Calculated properties

With SCAN, we obtain for rhombohedral BiAl2ScO6 (R3) a hole effective mass (harmonic mean over directions) of 1.545 m₀ and a ΔH_mix relative to Sc3BiO6 (R3) and Al3BiO6 (R3) of -42.40 meV per atom.

Calculations on monoclinic ordered Cd0.75Zn0.25S (Cm) with r2SCAN+D4 yield a hole effective mass (harmonic mean over directions) of 0.428 m₀.

Calculations on orthorhombic Cd4PbSe5 (Imm2) with DFT (PBE) yield a hole effective mass (harmonic mean over directions) of 2.081 m₀.

With r2SCAN meta-GGA, we obtain for orthorhombic ordered Ga0.2Al0.8Sb (Imm2) a hole effective mass (harmonic mean over directions) of 0.173 m₀.

With DFT (PBEsol), we obtain for KRbY2Cd2As4 (Cm) a hole effective mass (harmonic mean over directions) of 0.377 m₀ and a ΔH_mix relative to RbYCdAs2 (Cmc21) and KYCdAs2 (Cmc21) of 0.547 meV per atom.

With PBE+D3(BJ), we obtain for a 2D form of rhombohedral ordered In0.5Ga0.5S (R3m) (2L) a hole effective mass (harmonic mean over directions) of 3.599 m₀.

With rev-vdW-DF2, we obtain for CdMnCl4 (C2/m) (remark: doubtful) a hole effective mass (harmonic mean over directions) of 1.633 m₀.

Calculations on monoclinic Mg2GeSiN4 (Pc) with DFT (PBE) yield a hole effective mass (harmonic mean over directions) of 1.512 m₀.

Calculations on trigonal InCsI2 (P-3m1) with r2SCAN meta-GGA yield a hole effective mass (harmonic mean over directions) of 1.304 m₀.

With r2SCAN meta-GGA, we obtain for rhombohedral ZnMgSiGeO6 (R3) (remark: doubtful) a hole effective mass (harmonic mean over directions) of 2.785 m₀.

Calculations on triclinic SnTiHf4S12 (P-1) with r2SCAN+rVV10 yield a hole effective mass (harmonic mean over directions) of 0.754 m₀.

With DFT (PBE), we obtain for HfSiO4 (Cmmm) a hole effective mass (harmonic mean over directions) of 1.717 m₀.